Calculated properties

Compound, Symmetry, Case, Functional, Remark, Highest Γ-point phonon frequency [1/cm]
wurtzite lanthanum mononitride, -, -, r²SCAN, without LO-TO splitting, 388
monoclinic disilver carbonate, -, biaxially strained by +4.5% in the (100) plane, r²SCAN, without LO-TO splitting, 1488
Ge7Si5, C2, -, GGA-PBEsol, without LO-TO splitting, 460
Co3Cu2Ta, Cm, -, PET-OMat-S (machine-learned potential), without LO-TO splitting, 271